We ran PBEsol on HfTiCN (P3m1, trigonal) and found that its volume is 10.8 Å³ per atom. We ran PBEsol on In2GaN3 (P-3m1, trigonal) and found that its bulk modulus B is 193 GPa.